Within rev-vdW-DF2, Al(CH3)3 on the Al/Ni-terminated (110) surface of NiAl at an initial CO coverage of 8.5 nm⁻² (0.94 nm² cell) (remark: this method missed its lab check on clean surfaces; it may split as it lands; it binds differently on the clean surface) is found to have a change in E_ads with respect to the pristine surface (positive = less strongly bound) of 0.52 eV.